According to r2SCAN, Ag₅AuSn₂ in Amm2, no. 38 has a density of 10.47 g/cm³, a mean distance to the nearest neighbour of 2.846 Å, a lattice constant a of 9.273 Å, a lattice constant b of 3.044 Å, a lattice constant c of 10.94 Å and a mean distance from Au to its 8 nearest neighbours of 2.895 Å.